half-Heusler ZrIrAs
functional: derived from the RPA on a second structure type (on r²SCAN's orbitals)
absolute RPA energy difference from the ZrBeSi-type form: 231 meV per atom